Computed values

cadmium hexafluorozirconate (space group Fm-3m) by HSE06 → calculated minimum direct energy gap 8.60 eV
RbTiF4 (space group Cmcm) by r2SCAN+U → calculated minimum direct energy gap 2.18 eV
K2US4 (space group I4/mmm) by HSE06 → calculated minimum direct energy gap 1.31 eV
Cs3NiSiO5 (space group P21/m) by r2SCAN+U → calculated minimum direct energy gap 1.64 eV
HoCu3Fe4O12 (space group Im-3) by r2SCAN+U (remark: 4f levels left out) → calculated minimum direct energy gap 0.96 eV
Cs2NiSb2 (space group Imma) by HSE06 → calculated minimum direct energy gap 1.48 eV
cesium nickel bromide (space group Pm-3m) by HSE06 → calculated minimum direct energy gap 2.37 eV
Li4Ti3O8 (space group C2) by HSE06 → calculated minimum direct energy gap 4.56 eV
CsBaInTe3 (space group Cmcm) by HSE06 → calculated minimum direct energy gap 1.51 eV
TaSCl2 (space group C2/m) by HSE06 → calculated minimum direct energy gap 0.48 eV
TlHfF5 (space group Amm2) by HSE06 → calculated minimum direct energy gap 3.87 eV
RbErZnO3 (space group P63/mmc) by HSE06 (remark: 4f levels left out) → calculated minimum direct energy gap 4.30 eV